First-principles data

At the r²SCAN level, GaAsO3 (Pcca) (remark: has imaginary modes) shows a most negative vibrational frequency of the lattice of -75 cm-1 and a highest phonon frequency ω_max of 848 cm-1.
At the r²SCAN level, layered perovskite rubidium lanthanum tantalate (remark: has imaginary modes) shows a most negative vibrational frequency of the lattice of -113 cm-1 and a highest phonon frequency ω_max of 937 cm-1.
At the r2SCAN+rVV10 level, HfMo2O8 (P-31c) (remark: has imaginary modes) shows a most negative vibrational frequency of the lattice of -18 cm-1 and a highest phonon frequency ω_max of 1032 cm-1.
At the r²SCAN level, MgAlTiS4 (Imma) (remark: has imaginary modes) shows a most negative vibrational frequency of the lattice of -88 cm-1.
According to r²SCAN, Sr₂LaTaO₆ (C2/m) (remark: has imaginary modes) has a most negative vibrational frequency of the lattice of -83 cm-1 and a highest phonon frequency ω_max of 783 cm-1.
At the r2SCAN+rVV10 level, AgTeS₂ (Pmn2₁) (remark: has imaginary modes) shows a most negative vibrational frequency of the lattice of -77 cm-1 and a highest phonon frequency ω_max of 386 cm-1.
At the r²SCAN level, hexagonal lithium tetrahydroborate (remark: has imaginary modes) shows a most negative vibrational frequency of the lattice of -273 cm-1, a highest phonon frequency ω_max of 2561 cm-1 and a highest LO phonon frequency at Γ of 2561 cm-1.
At the r2SCAN+U level, MnGa2MoO8 (Cmmm) (remark: has imaginary modes) shows a most negative vibrational frequency of the lattice of -100 cm-1 and a highest phonon frequency ω_max of 845 cm-1.